compound  space group  theory  largest spin moment on one atom [μB]
Mn₂SbCl  P6̄m2  DFT (LDA)  4.400